shorted capacitor of polar (Pca21) Hf0.5Zr0.5O2 (001) on Ti-ended TiN(111) and under RuAl(110), 8 cation planes thick, ordered alloy, rock-salt TiN and CsCl-type RuAl strained to fit the film, abrupt single-domain model, polarization counted from cubic fluorite, polarized toward the top interface, planes counted from the interface that the polarization points away from; r2SCAN+rVV10 (remark: not checked against measurements); mean QTAIM charge of the cations in cation plane 1 2.23 e; mean QTAIM charge of the cations in cation plane 2 2.66 e; mean QTAIM charge of the cations in cation plane 3 2.67 e; mean QTAIM charge of the cations in cation plane 4 2.67 e; mean QTAIM charge of the cations in cation plane 5 2.67 e; mean QTAIM charge of the cations in cation plane 6 2.67 e
slab of Pca2_1 Hf$_{0.5}$Zr$_{0.5}$O$_{2}$(111) in contact on both sides with the (111) surface of short-circuited rhodium electrodes, 6 cation planes thick, ordered alloy, fcc Rh strained to fit the film, abrupt single-domain model, polarization counted from cubic fluorite, with 1/2 H added for each outermost cation at its top interface, polarized away from the top interface, planes counted from the interface that the polarization points away from; r2SCAN+rVV10 (remark: not checked against measurements); mean QTAIM charge of the cations in cation plane 1 2.62 e; mean QTAIM charge of the cations in cation plane 2 2.67 e; mean QTAIM charge of the cations in cation plane 3 2.67 e; mean QTAIM charge of the cations in cation plane 4 2.67 e; mean QTAIM charge of the cations in cation plane 5 2.67 e; mean QTAIM charge of the cations in cation plane 6 2.54 e
a shorted capacitor of wurtzite AlN (0001) between RhAl(110) electrodes, 8 cation planes thick, CsCl-type RhAl strained to fit the film, abrupt single-domain model, polarized from bottom to top, with one N vacancy in the outermost layer at the top interface, one per 83 Å², neutral cell, planes counted from the interface that the polarization points away from; r2SCAN+rVV10 (remark: not checked against measurements; the electrode is strained by up to 6.4%); mean QTAIM charge of the cations in cation plane 1 2.39 e; mean QTAIM charge of the cations in cation plane 2 2.40 e; mean QTAIM charge of the cations in cation plane 3 2.40 e; mean QTAIM charge of the cations in cation plane 4 2.40 e; mean QTAIM charge of the cations in cation plane 5 2.40 e; mean QTAIM charge of the cations in cation plane 6 2.40 e
short-circuited TiN(111)/Hf$_{0.5}$Zr$_{0.5}$O$_{2}$(001)/TiN(111) capacitor with a polar Pca2_1 film and Ti-terminated electrodes, 8 cation planes thick, ordered alloy, rock-salt TiN strained to fit the film, abrupt single-domain model, polarization counted from cubic fluorite, with Ta in place of the metal of the electrode's first plane at its top interface, polarized away from the top interface, planes counted from the interface that the polarization points away from; r2SCAN+rVV10 (remark: not checked against measurements; the film became distorted at an interface); mean QTAIM charge of the cations in cation plane 1 2.30 e; mean QTAIM charge of the cations in cation plane 2 2.66 e; mean QTAIM charge of the cations in cation plane 3 2.67 e; mean QTAIM charge of the cations in cation plane 4 2.67 e; mean QTAIM charge of the cations in cation plane 5 2.67 e; mean QTAIM charge of the cations in cation plane 6 2.64 e
shorted thin-film capacitor of wurtzite-structured Al$_{0.67}$Sc$_{0.33}$N(0001) with Ta-terminated TaN(111) as top and bottom electrodes, 8 cation planes thick, ordered alloy with zigzag chains of the rarer cation, rock-salt TaN strained to fit the film, abrupt single-domain model, polarized from bottom to top, with one N moved from the film's outermost layer into the electrode at the top interface, one per 55 Å², neutral cell, planes counted from the interface that the polarization points away from; r2SCAN+rVV10 (remark: not checked against measurements; the electrode is strained by up to 5.4%; an electrode reconstructed; the defect may be spread over several sites); mean QTAIM charge of the cations in cation plane 1 2.21 e; mean QTAIM charge of the cations in cation plane 2 2.23 e; mean QTAIM charge of the cations in cation plane 3 2.23 e; mean QTAIM charge of the cations in cation plane 4 2.23 e; mean QTAIM charge of the cations in cation plane 5 2.23 e; mean QTAIM charge of the cations in cation plane 6 2.23 e
a shorted capacitor of polar (Pca21) ZrO2 (111) between Ru(0001) electrodes, 6 cation planes thick, hcp Ru strained to fit the film, abrupt single-domain model, polarization counted from cubic fluorite, polarized from bottom to top, with one O vacancy just under cation plane 6 from the bottom (by its place in the cubic fluorite), on a site that is threefold in the bulk, one per 46 Å², neutral cell, planes counted from the interface that the polarization points away from; r2SCAN+rVV10 (remark: not checked against measurements); mean QTAIM charge of the cations in cation plane 1 2.57 e; mean QTAIM charge of the cations in cation plane 2 2.68 e; mean QTAIM charge of the cations in cation plane 3 2.68 e; mean QTAIM charge of the cations in cation plane 4 2.68 e; mean QTAIM charge of the cations in cation plane 5 2.67 e; mean QTAIM charge of the cations in cation plane 6 2.40 e
short-circuited TiN(111)/HfO$_{2}$(001)/TiN(111) capacitor with a polar Pca2_1 film and Ti-terminated electrodes, 8 cation planes thick, rock-salt TiN strained to fit the film, abrupt single-domain model, polarization counted from cubic fluorite, with 1/2 O removed for each outermost cation at its top interface, polarized away from the top interface, planes counted from the interface that the polarization points away from; r2SCAN+rVV10 (remark: not checked against measurements); mean QTAIM charge of the cations in cation plane 1 1.86 e; mean QTAIM charge of the cations in cation plane 2 2.65 e; mean QTAIM charge of the cations in cation plane 3 2.66 e; mean QTAIM charge of the cations in cation plane 4 2.66 e; mean QTAIM charge of the cations in cation plane 5 2.66 e; mean QTAIM charge of the cations in cation plane 6 2.65 e
VN(001)/P4mm-BaTiO$_{3}$(001)/VN(001) capacitor under short-circuit boundary conditions, 16 cation planes thick, ending in TiO2 below and BaO above, rock-salt VN strained to fit the film, abrupt single-domain model, polarized away from the top interface, planes counted from the interface that the polarization points away from; r2SCAN+rVV10 (remark: not checked against measurements); mean QTAIM charge of the cations in cation plane 1 1.50 e; mean QTAIM charge of the cations in cation plane 2 2.18 e; mean QTAIM charge of the cations in cation plane 3 1.56 e; mean QTAIM charge of the cations in cation plane 4 2.25 e; mean QTAIM charge of the cations in cation plane 5 1.56 e; mean QTAIM charge of the cations in cation plane 6 2.27 e
orthorhombic (Pca2_1) HfO$_{2}$(001) ferroelectric capacitor with Mo(110) electrodes at zero bias, 8 cation planes thick, bcc Mo strained to fit the film, abrupt single-domain model, polarization counted from cubic fluorite, with 1 O removed for each outermost cation at its top interface, polarized toward the top interface, planes counted from the interface that the polarization points away from; r2SCAN+rVV10 (remark: not checked against measurements); mean QTAIM charge of the cations in cation plane 1 2.42 e; mean QTAIM charge of the cations in cation plane 2 2.66 e; mean QTAIM charge of the cations in cation plane 3 2.66 e; mean QTAIM charge of the cations in cation plane 4 2.66 e; mean QTAIM charge of the cations in cation plane 5 2.66 e; mean QTAIM charge of the cations in cation plane 6 2.65 e
shorted capacitor of wurtzite Al$_{0.67}$Sc$_{0.33}$N (0001) on Pt(111) and under W(110), 8 cation planes thick, ordered alloy with zigzag chains of the rarer cation, fcc Pt and bcc W strained to fit the film, abrupt single-domain model, polarized away from the top interface, planes counted from the interface that the polarization points away from; r2SCAN+rVV10 (remark: not checked against measurements; an electrode reconstructed); mean QTAIM charge of the cations in cation plane 1 2.18 e; mean QTAIM charge of the cations in cation plane 2 2.22 e; mean QTAIM charge of the cations in cation plane 3 2.22 e; mean QTAIM charge of the cations in cation plane 4 2.22 e; mean QTAIM charge of the cations in cation plane 5 2.22 e; mean QTAIM charge of the cations in cation plane 6 2.22 e
polar o-phase (Pca21) Hf$_{0.5}$Zr$_{0.5}$O$_{2}$(001) with RuAl(110) top and bottom contacts shorted together, 8 cation planes thick, ordered alloy, CsCl-type RuAl strained to fit the film, abrupt single-domain model, polarization counted from cubic fluorite, with 1 O removed for each outermost cation at its top interface, polarized away from the top interface, planes counted from the interface that the polarization points away from; r2SCAN+rVV10 (remark: not checked against measurements); mean QTAIM charge of the cations in cation plane 1 2.22 e; mean QTAIM charge of the cations in cation plane 2 2.66 e; mean QTAIM charge of the cations in cation plane 3 2.67 e; mean QTAIM charge of the cations in cation plane 4 2.67 e; mean QTAIM charge of the cations in cation plane 5 2.67 e; mean QTAIM charge of the cations in cation plane 6 2.67 e
wurtzite Al$_{0.67}$Sc$_{0.33}$N(0001) thin-film capacitor with its top and bottom Mo(110) electrodes shorted together, 8 cation planes thick, ordered alloy with zigzag chains of the rarer cation, bcc Mo strained to fit the film, abrupt single-domain model, polarized from bottom to top, with one N vacancy in the layer of cation plane 7 from the bottom, one per 83 Å², neutral cell, planes counted from the interface that the polarization points away from; r2SCAN+rVV10 (remark: not checked against measurements); mean QTAIM charge of the cations in cation plane 1 2.18 e; mean QTAIM charge of the cations in cation plane 2 2.23 e; mean QTAIM charge of the cations in cation plane 3 2.23 e; mean QTAIM charge of the cations in cation plane 4 2.23 e; mean QTAIM charge of the cations in cation plane 5 2.23 e; mean QTAIM charge of the cations in cation plane 6 2.22 e
orthorhombic (Pca2_1) HfO$_{2}$(111) ferroelectric capacitor with Ru(0001) electrodes at zero bias, 6 cation planes thick, hcp Ru strained to fit the film, abrupt single-domain model, polarization counted from cubic fluorite, polarized from bottom to top, with one O vacancy just above cation plane 5 from the bottom (by its place in the cubic fluorite), on a site that is fourfold in the bulk, one per 45 Å², neutral cell, planes counted from the interface that the polarization points away from; r2SCAN+rVV10 (remark: not checked against measurements); mean QTAIM charge of the cations in cation plane 1 2.56 e; mean QTAIM charge of the cations in cation plane 2 2.66 e; mean QTAIM charge of the cations in cation plane 3 2.66 e; mean QTAIM charge of the cations in cation plane 4 2.66 e; mean QTAIM charge of the cations in cation plane 5 2.63 e; mean QTAIM charge of the cations in cation plane 6 2.38 e
shorted thin-film capacitor of wurtzite-structured Al$_{0.67}$Sc$_{0.33}$N(0001) with Ti-terminated TiN(111) as top and bottom electrodes, 8 cation planes thick, ordered alloy with zigzag chains of the rarer cation, rock-salt TiN strained to fit the film, abrupt single-domain model, with Sc in place of all the outermost cations at its top interface, polarized away from the top interface, planes counted from the interface that the polarization points away from; r2SCAN+rVV10 (remark: not checked against measurements; the electrode is strained by up to 5.6%); mean QTAIM charge of the cations in cation plane 1 1.71 e; mean QTAIM charge of the cations in cation plane 2 2.18 e; mean QTAIM charge of the cations in cation plane 3 2.22 e; mean QTAIM charge of the cations in cation plane 4 2.23 e; mean QTAIM charge of the cations in cation plane 5 2.23 e; mean QTAIM charge of the cations in cation plane 6 2.22 e
orthorhombic (Pca2_1) Hf$_{0.5}$Zr$_{0.5}$O$_{2}$(001) ferroelectric capacitor with Mo(110) electrodes at zero bias, 8 cation planes thick, ordered alloy, bcc Mo strained to fit the film, abrupt single-domain model, polarization counted from cubic fluorite, polarized from bottom to top, with one added O atom in the bottom electrode, one per 79 Å², neutral cell, planes counted from the interface that the polarization points away from; r2SCAN+rVV10 (remark: not checked against measurements); mean QTAIM charge of the cations in cation plane 1 2.45 e; mean QTAIM charge of the cations in cation plane 2 2.66 e; mean QTAIM charge of the cations in cation plane 3 2.67 e; mean QTAIM charge of the cations in cation plane 4 2.67 e; mean QTAIM charge of the cations in cation plane 5 2.67 e; mean QTAIM charge of the cations in cation plane 6 2.67 e
shorted capacitor of wurtzite Al0.67Sc0.33N (0001) on Pt(111) and under W-ended WN(0001), 8 cation planes thick, ordered alloy with zigzag chains of the rarer cation, fcc Pt and NiAs-type WN strained to fit the film, abrupt single-domain model, polarized away from the top interface, planes counted from the interface that the polarization points away from; r2SCAN+rVV10 (remark: not checked against measurements); mean QTAIM charge of the cations in cation plane 1 2.17 e; mean QTAIM charge of the cations in cation plane 2 2.23 e; mean QTAIM charge of the cations in cation plane 3 2.23 e; mean QTAIM charge of the cations in cation plane 4 2.22 e; mean QTAIM charge of the cations in cation plane 5 2.22 e; mean QTAIM charge of the cations in cation plane 6 2.23 e
a shorted capacitor of wurtzite AlN (0001) between W(110) electrodes, 8 cation planes thick, bcc W strained to fit the film, abrupt single-domain model, polarized from bottom to top, with one N vacancy in the layer of cation plane 6 from the bottom, one per 42 Å², neutral cell, planes counted from the interface that the polarization points away from; r2SCAN+rVV10 (remark: not checked against measurements); mean QTAIM charge of the cations in cation plane 1 2.39 e; mean QTAIM charge of the cations in cation plane 2 2.40 e; mean QTAIM charge of the cations in cation plane 3 2.40 e; mean QTAIM charge of the cations in cation plane 4 2.40 e; mean QTAIM charge of the cations in cation plane 5 2.28 e; mean QTAIM charge of the cations in cation plane 6 2.17 e
a shorted capacitor of tetragonal (P4mm) KNbO3 (001) between Pt(001) electrodes, 16 cation planes thick, ending in NbO2 below and KO above, fcc Pt strained to fit the film, abrupt single-domain model, polarized toward the top interface, reached by spontaneous reversal from the opposite polarity, planes counted from the interface that the polarization points away from; r2SCAN+rVV10 (remark: not checked against measurements); mean QTAIM charge of the cations in cation plane 1 2.65 e; mean QTAIM charge of the cations in cation plane 2 0.84 e; mean QTAIM charge of the cations in cation plane 3 2.84 e; mean QTAIM charge of the cations in cation plane 4 0.83 e; mean QTAIM charge of the cations in cation plane 5 2.84 e; mean QTAIM charge of the cations in cation plane 6 0.83 e
a shorted capacitor of wurtzite Al0.67Sc0.33N (0001) between Pd(110) electrodes, 8 cation planes thick, ordered alloy with zigzag chains of the rarer cation, fcc Pd strained to fit the film, abrupt single-domain model, planes counted from the interface that the polarization points away from; r2SCAN+rVV10 (remark: not checked against measurements; the electrode is strained by up to 5.6%; an electrode reconstructed); mean QTAIM charge of the cations in cation plane 1 2.22 e; mean QTAIM charge of the cations in cation plane 2 2.23 e; mean QTAIM charge of the cations in cation plane 3 2.22 e; mean QTAIM charge of the cations in cation plane 4 2.22 e; mean QTAIM charge of the cations in cation plane 5 2.23 e; mean QTAIM charge of the cations in cation plane 6 2.22 e
orthorhombic (Pca2_1) Hf$_{0.5}$Zr$_{0.5}$O$_{2}$(111) ferroelectric capacitor with Ru(0001) electrodes at zero bias, 6 cation planes thick, ordered alloy, hcp Ru strained to fit the film, abrupt single-domain model, polarization counted from cubic fluorite, with V in place of all the outermost cations and 1/2 O added for each outermost cation at its top interface, polarized away from the top interface, planes counted from the interface that the polarization points away from; r2SCAN+rVV10 (remark: not checked against measurements); mean QTAIM charge of the cations in cation plane 1 2.18 e; mean QTAIM charge of the cations in cation plane 2 2.67 e; mean QTAIM charge of the cations in cation plane 3 2.67 e; mean QTAIM charge of the cations in cation plane 4 2.67 e; mean QTAIM charge of the cations in cation plane 5 2.67 e; mean QTAIM charge of the cations in cation plane 6 2.53 e
wurtzite Al$_{0.86}$B$_{0.14}$N(0001) thin-film capacitor with its top and bottom Cu(111) electrodes shorted together, 8 cation layers thick, ordered alloy with zigzag minority-cation chains, fcc Cu strained to match the film, abrupt interfaces, single domain, layers numbered from the interface the polarization points away from; r2SCAN+rVV10 (remark: not checked against measurements; the electrode is strained by up to 6.1%); mean QTAIM charge of the cations in cation plane 1 2.38 e; mean QTAIM charge of the cations in cation plane 2 2.38 e; mean QTAIM charge of the cations in cation plane 3 2.38 e; mean QTAIM charge of the cations in cation plane 4 2.38 e; mean QTAIM charge of the cations in cation plane 5 2.38 e; mean QTAIM charge of the cations in cation plane 6 2.38 e
wurtzite Ga$_{0.67}$Sc$_{0.33}$N(0001) thin-film capacitor with its top and bottom Ag(111) electrodes shorted together, 8 cation layers thick, ordered alloy with zigzag minority-cation chains, fcc Ag strained to match the film, abrupt interfaces, single domain, layers numbered from the interface the polarization points away from; r2SCAN+rVV10 (remark: not checked against measurements); mean QTAIM charge of the cations in cation plane 1 1.67 e; mean QTAIM charge of the cations in cation plane 2 1.70 e; mean QTAIM charge of the cations in cation plane 3 1.70 e; mean QTAIM charge of the cations in cation plane 4 1.70 e; mean QTAIM charge of the cations in cation plane 5 1.70 e; mean QTAIM charge of the cations in cation plane 6 1.70 e